Computed values

As1 Ba1 H1 Mg1 (space group P4/nmm)
functional: SevenNet-0 (machine-learned potential)
remark: without LO-TO splitting
maximum zone-center phonon frequency (no LO-TO splitting): 803 cm-1

Sb2 Sc1 (space group P4/nmm)
functional: HSE
remark: doubtful: it includes the strain energy of another functional's geometry
enthalpy of formation: -0.59 eV per atom

Cr1 Hf1 Ir6 (space group P4/mmm)
functional: GGA-PBEsol
remark: doubtful
E_MCA (positive: easy axis, negative: easy plane): -0.155 meV/atom
magnetocrystalline anisotropy energy per unit volume (positive values favor an easy axis): -1.740 MJ/m³

Al6 Mn1 (space group Cmcm), -1.5% [001] uniaxial strain
functional: PBEsol+DMFT
largest lasting magnetic moment of any d shell in the paramagnetic regime: 0.225 μ_B
maximum equal-time d-shell moment: 1.883 μ_B
quasiparticle mass renormalization: 1.200